According to r²SCAN+rVV10, C3Sc2Zr2 (space group Cmmm, orthorhombic) has a net magnetic moment of 0.00 μB/atom.
According to r2SCAN, In2Ni3Se2 shandite has a net magnetic moment of 0.00 μB/atom.
According to HSE06, HfO6TaY (space group C2/c, monoclinic) has a net magnetic moment of 0.00 μB/atom.
According to r2SCAN, Al4Ba3Si (space group P63mc, hexagonal) has a net magnetic moment of 0.00 μB/atom.
At the PBE level, CrB-type vanadium monoboride shows a net magnetic moment of 0.00 μB/atom.
At the r2SCAN level, BBa3O7P (space group P63mc, hexagonal) shows a net magnetic moment of 0.00 μB/atom.
According to r2SCAN, tetragonal As2BaNi2 (space group I4/mmm, tetragonal) has a net magnetic moment of 0.00 μB/atom.
According to r²SCAN+rVV10, BrCl3PbSr (space group Pmn21, orthorhombic) has a net magnetic moment of 0.00 μB/atom.
According to PBEsol, ScSe2Y (space group P-3m1, trigonal) has a net magnetic moment of 0.00 μB/atom.
According to r2SCAN, NaY(PO4)F (space group C2/m) has a net magnetic moment of 0.00 μB/atom.
At the r2SCAN level, ReTa2Ti (space group Fm-3m, cubic) shows a net magnetic moment of 0.00 μB/atom.
According to r²SCAN+rVV10, Mg3P8Si6 (space group P4332, cubic) has a net magnetic moment of 0.00 μB/atom.
At the r2SCAN level, MnP-type palladium monosilicide (space group Pnma, orthorhombic) shows a net magnetic moment of 0.00 μB/atom.
At the r2SCAN level, Ge2Y (space group Cmcm, orthorhombic) shows a net magnetic moment of 0.00 μB/atom.
At the HSE06 level, K3NbSe4 (space group I-43m, cubic) shows a net magnetic moment of 0.00 μB/atom.
According to r2SCAN, ordered Mg0.75Hg0.25 (space group I4/mmm, tetragonal) has a net magnetic moment of 0.00 μB/atom.